Computed values

Calculations on a Ca_Ir center in IrO₂ (P4₂/mnm) (rich limits set by the pure elements or spontaneous vacancies, ignoring other compounds) with optB86b-vdW on r2SCAN geometries (remark: not checked against measurements) yield a solution energy (Ir-rich, Ca from bulk Ca) of -3.55 eV and a solution energy (O-rich, Ca from bulk Ca) of -6.38 eV.
With r2SCAN ΔSCF, we obtain for an Al atom (bonded to 5 O at 1.90 to 1.97 Å and 1 F at 1.91 Å; bonded to the added F; 4.0 Å into the amorphous Al2O3 from the electrode's outer plane) at F on O's site (2.1 Å into the amorphous Al2O3 from the electrode's outer plane) in a stack of amorphous Al2O3 between TaN(001) electrodes with 4.8 more O per nm² (remark: atoms' shifts narrowly missed their lab check; one small model of the interface; the stack has a lower, rebuilt form; the oxide's binding energies are probably too high) a core-level Al 2p binding energy (from the Fermi level, calibrated to one measured line) of 76.12 eV.
Calculations on the reaction O-H* + SiMe2Cl2 → O-SiMe2Cl* + HCl (first ligand exchange) on α-cristobalite SiO₂(101) with a single-silanol density of 4.9 nm⁻² (1.63 nm² cell) with r2SCAN+rVV10 (remark: charges from the smooth valence density) yield a Bader charge of the reacting O atom at the transition state of -1.54 e, a Bader charge of the reacting H atom at the transition state of 0.71 e, a Bader charge of the reacting Si atom at the transition state of 2.78 e and a Bader charge of the reacting Cl atom at the transition state of -0.74 e.
Calculations on an O vacancy in amorphous In-Ga-Zn oxide (In:Ga:Zn = 3:1:1) (30 sampled sites that can trap electrons, Fermi level at the conduction band minimum) with DD-PBE0 (remark: a learned potential made the glass; not checked against measurements) yield a share of sites whose stable charge is 0 of 60 % and a share of sites whose stable charge is +2 of 40 %.